Calculated properties

crystal & space group & system & theory & remark & result & experimental value \\
\hline
CsP$_{2}$Re$_{2}$ & I4/mmm & on the lattice of CsMn2P2 & PBEsol & - & lowest optical phonon frequency at Γ (imaginary shown as negative) 79.23 cm-1 & - \\
2H-silicon carbide & - & - & PBEsol & - & hole conductivity effective mass (directional harmonic mean) 0.723 m_e & SiC (4H, P63mc): hole mass = 1 m_e (300 K) \\
theta-Al2O3 & C2/m & +1.6% biaxial strain in the (001) plane, other dimensions held & PBE & - & hole conductivity effective mass (directional harmonic mean) 4.761 m_e; E$_{strain}$ 6.482 meV atom⁻¹; average in-plane stress (tensile positive) 6.581 GPa & - \\
ordered Nb$_{0.5}$Ta$_{0.5}$W & P4/mmm & - & PW91 & - & D(E) averaged from about 0.2 eV below to about 0.2 eV above E$_{F}$ 0.683 states/eV per atom; ⟨v$_{F}$⟩ 6.727 10⁵ m/s & - \\
IrRuCo2 & P4/mmm & - & LDA (VWN) & - & D(E) averaged from about 0.2 eV below to about 0.2 eV above E$_{F}$ 1.372 states/eV per atom; ⟨v$_{F}$⟩ 3.767 10⁵ m/s; spin polarization P close to the Fermi level 0.69 %; max. atomic spin moment m$_{s}$ 0.780 Bohr magnetons & - \\
CoGe$_{4}$Ni$_{2}$Ti & Pm & +3% biaxial strain in the (100) plane & PBEsol & doubtful & longest Co–neighbour distance in the first coordination sphere 3.049 Å & - \\
SnSi4Ge5 & I-4m2 & -0.5% uniaxial strain along [110] & GFN1-xTB (tight binding) & - & average volume per atom 24 Å³ per atom & - \\
SiTiV & F$\bar{4}$3m & - & PBE & - & average volume per atom 18 Å³ per atom & - \\
lithium metatitanate & Immm & - & PBE & - & theoretical VBM–CBM gap 2.2 eV & - \\
N$_{2}$TiW & P$\bar{6}$m2 & +1% biaxial strain in the (0001) plane & SevenNet-l3i5 (machine-learned potential) & doubtful: it relaxed to a cell whose proportions differ from the given one's by over 8% & average volume per atom 10 Å³ per atom & - \\
Be2CrCo & Fm-3m & - & LDA & - & magnetization M 0.5 μB per atom & - \\
AgNaO$_{6}$Rb$_{2}$Ti$_{2}$ & C2 & +6.75% shear strain between [001] and [010] & PET-OMAD-S (machine-learned potential) & - & E$_{strain}$ 4.951 meV atom⁻¹; shearing stress (τ) 1.732 GPa & - \\